compound	case	functional	remark	result
clean silicon (100) surface with p(2×2) dimer buckling	band of the N-C stretch of CH2 bonded to C and N (mixed with the C-C stretch of CH3 bonded to C; the lower in wavenumber of 2 such; 2 modes per cell) at the reacting site after the step Hf(NEtMe)4 → Hf(NEtMe)3* + NEtMe*, cell area 1.2 nm²	PBEsol	not checked against measurements; the product may have lower forms	infrared intensity (per cell, field normal to the surface) 4.3 km/mol
α-cristobalite SiO2(101) with a single-silanol density of 4.9 nm⁻²	band of the scissor of CH2 bonded to two C (mixed with the bend of CH bonded to two C and Ir; C-C stretch of CH bonded to two C and Ir; 3 modes per cell) at the reacting site after the step O-H* + Ir(MeCp)(chd) → O-Ir(chd)* + MeCpH (chd = 1,3-cyclohexadiene), cell area 1.6 nm²	rev-vdW-DF2	not checked against measurements; the product may have lower forms	infrared intensity (per cell, field normal to the surface) 2.1 km/mol
hydroxylated α-Al2O3(0001) with a bridging OH density of 15.3 nm⁻²	band of the rock of CH3 bonded to Si (mixed with the bend of OH bonded to two Al; the highest in wavenumber of 3 such; 2 modes per cell) at the reacting site before the step O-SiMe3* + Al2Me6 → O-Al2Me5* + SiMe4 (earlier: SiMe3(NMe2) binds at O-H and loses NMe2 as HNMe2), cell area 1.4 nm²	r2SCAN+rVV10	not checked against measurements	infrared intensity (per cell, field normal to the surface) 14 km/mol
β-Si3N4(0001) with 6.0 OH and 6.0 NH per nm²	band of the O-H stretch of hydrogen-bonded OH bonded to Si (3 modes per cell) at the reacting site before the step O-H* + HfCl4 → O-HfCl3* + HCl, 1.5 nm² cell	r2SCAN+rVV10	not checked against measurements	infrared intensity (per cell, field normal to the surface) 14 km/mol
amorphous InGaZnO4 with 6.9 OH per nm²	band of the twist of CH2 bonded to C and N (mixed with the rock of CH3 bonded to C; the lower in wavenumber of 2 such; one mode per cell) at the reacting site before the step O-H* + O-SiH2(NEt2)* → (O)2SiH2* + HNEt2 (earlier: SiH2(NEt2)2 binds at O-H and loses NEt2 as HNEt2), 1.2 nm² cell	PBEsol	not checked against measurements; one small patch, and a learned potential made the glass; rough, from few k-points	infrared intensity (per cell, summed over both in-plane directions) 7.1 km/mol
bare Ge(100), with buckled dimers (p(2×2))	band of the scissor of CH2 bonded to C and N (mixed with the antisymmetric deformation of CH3 bonded to N; antisymmetric deformation of CH3 bonded to C; 4 modes per cell) at the reacting site after the step Hf(NEtMe)4 → Hf(NEtMe)3* + NEtMe*, 1.3 nm² cell	PBEsol	not checked against measurements; another conformer than in r2SCAN+rVV10; the product may have lower forms; rough, from few k-points	infrared intensity (per cell, summed over both in-plane directions) 110 km/mol
clean Ru(0001)	band of the antisymmetric N-C stretch of CH3 bonded to N (mixed with the rock of CH3 bonded to N; one mode per cell) at the reacting site before the step SiMe3* → SiMe2* + Me* (earlier: SiMe3(NMe2) dissociates at its bond to NMe2), cell area 1.0 nm²	PBEsol	not checked against measurements	infrared intensity (per cell, field normal to the surface) 0.0 km/mol